Calculated properties

Ga vacancy near the pseudomorphic Al0.5Ga0.5N/GaN(0001) interface, 1.0 Å into the Al0.5Ga0.5N from interface 2, the N-face (000-1) of GaN against Al0.5Ga0.5N, site bonded to 4 N by TASK (remark: one site in one model; a broken-symmetry spin state; the same calculation in HSE06 missed its lab check) → defect effective U parameter centered on charge state 0 0.80 eV
interstitial H near the interface of nitrided SiO2 on 4H-SiC(11-20), 0.2 Å into the 4H-SiC from interface 1, bonded to 1 N at charge +1, bonded to 1 Si at charge -1 by TASK (remark: one site in one model; the same calculation in HSE06 missed its lab check) → defect effective U parameter centered on charge state 0 -3.22 eV
interstitial H near the interface of pseudomorphic In0.5Ga0.5P on GaAs(001), 7.1 Å into the GaAs from interface 1, bonded to 1 As + 1 Ga at charge +1, bonded to 1 Ga at charge -1 by DFT-r2SCAN (remark: one site in one model; the same calculation in HSE06 missed its lab check) → defect effective U parameter centered on charge state 0 -0.72 eV
O vacancy near the interface of HfO2/SiO2 on Si(001), 1.8 Å into the amorphous HfO2 from interface 3, the second SiO2/HfO2 interface, bonded to 3 hafnium atoms by HISS (remark: one site in one model; a lower structure may be missing; the same calculation in HSE06 missed its lab check) → defect effective U parameter centered on charge state +1 0.35 eV